Formula; Symmetry; Case; Functional; Remark; Result
(100) ordered Cd0.8Hg0.2Te surface; I-4m2, tetragonal; 6.9 Å thick film; r2SCAN+D3(BJ)-ATM; -; electron affinity 3.82 eV
Au3SnBi3; -; (10-11) film, about 14 Å thick (on the ordered crystal's own axes), with As for the outermost Bi; HSE; -; calculated band gap 0.00 eV
Ga7As5Sb2; Imm2, orthorhombic; P_Sb, 1 out of 4; r²SCAN; -; "lattice constant a 4.071 Å; lattice constant b 28.48 Å; lattice constant c 5.739 Å; mean distance from the doped site to its 4 nearest neighbours 2.389 Å; change in volume per atom -2.558 %"
(10-10) Sn2Al3RuSc3 surface; P-62m, hexagonal; 18.0 Å thick film; HISS; doubtful: it includes the strain energy of another functional's geometry; surface energy 1.22 J/m²
(11-20) Au3Pt surface; R-3m, rhombohedral; 4.3 Å thick film; GGA-PBEsol; doubtful; density of states within about 0.2 eV of the Fermi level 0.798 states/eV per atom
B2 ZnEr; Pm-3m, cubic; -; GGA-PBEsol; -; magnetic moment 1.19 μB per atom
BaPtZn3; I4mm; -; HSE; -; density of states within about 0.2 eV of the Fermi level 0.422 states/eV per atom
Fe3Co8Ga5; R-3m; neutral Fe vacancy (site 1 of 2), 48-atom cell; r²SCAN; -; "mean outward shift of the defect site's first shell of neighbours -0.005 Å; largest shift of a host atom 0.025 Å"
AgCuCdGeSe4; I-4; Tl substituting for Cd, 1 in 4; GGA-PBEsol; -; substitution energy 0.89 eV
(100) SnLaMg surface; I4/mmm, tetragonal; 4.5 Å thick film; r2SCAN+SOC; -; electron affinity 3.06 eV
Cu2MnO5; C2/m, monoclinic; -; DFT-LDA; -; density of states within about 0.4 eV of the Fermi level 0.507 states/eV per atom
W2B3; Imm2, orthorhombic; -; vdW-DF2; -; density of states within about 0.4 eV of the Fermi level 0.274 states/eV per atom